Computed values

* orthorhombic Nb₄Au (Fmmm), (001) facet: DFT-r2SCAN workfunction 4.07 eV
* orthorhombic W₃B (Cmcm), (010) facet: DFT-r2SCAN workfunction 4.74 eV
* Bi3AuSe2 (Cmmm), (010) surface: r²SCAN+rVV10 workfunction 4.53 eV
* tetragonal Mg₆AuIn₃ (P4/mmm), (110) facet: DFT-r2SCAN workfunction 3.96 eV
* monoclinic Bi₅Ir₂O₁₂ (C2/m), (10-1) facet: DFT-r2SCAN workfunction 4.23 eV
* CeZn2Al2 (I4/mmm), (100) surface: DFT-r2SCAN workfunction 3.92 eV
* triclinic Cd₃Bi₄Sb₂ (P-1), (001) facet: r²SCAN+rVV10 workfunction 4.12 eV
* rhombohedral Ti₃N₂ (R-3c), (01-12) facet: DFT-PBEsol workfunction 3.14 eV
* hexagonal V₅CAs₃ (P6₃/mcm), (11-22) facet: DFT-r2SCAN workfunction 4.34 eV
* orthorhombic HfTaB₂ (Pmmn), (001) facet: DFT-r2SCAN workfunction 3.97 eV
* cubic Sc₂RuAu (Fm-3m), (110) facet: r²SCAN+rVV10 workfunction 4.03 eV
* rhombohedral Ta₂NbC₂ (R-3m), (01-15) facet: DFT-r2SCAN workfunction 4.05 eV
* cubic ordered Nb₃In₀.₅Al₀.₅ (Pm-3), (111) facet: DFT-r2SCAN workfunction 3.86 eV
* tetragonal CeScSi (I4/mmm), (001) facet: DFT-r2SCAN workfunction 2.21 eV
* cubic lutetium pyrogermanate, (211) facet: DFT-r2SCAN workfunction 5.33 eV
* cubic Ba₃MgO (Pm-3m), (210) facet: r²SCAN+rVV10 workfunction 2.45 eV
* trigonal Hf₃OsCu₂ (P-3m1), (10-11) facet: DFT-r2SCAN workfunction 3.51 eV
* AcTiGe3 (P63/mmc), (21-30) surface: DFT-r2SCAN workfunction 3.99 eV
* rhombohedral MnCo₂Ga₄ (R-3m), (01-12) facet: DFT-r2SCAN workfunction 4.31 eV
* ThCr2Si2-type LaIr₂Si₂, (103) facet: DFT-r2SCAN workfunction 3.82 eV
* cubic Mo₃Zn₂N (P4₁32), (110) facet: r²SCAN+rVV10 workfunction 4.48 eV
* Pb3Se4 (R-3m), (0001) surface: r²SCAN+rVV10 workfunction 6.00 eV
* ScZr2N3 (Immm), (105) surface: r²SCAN+rVV10 workfunction 2.12 eV
* tetragonal Mg₄Ag₅In (P4/mmm), (111) facet: DFT-r2SCAN workfunction 4.12 eV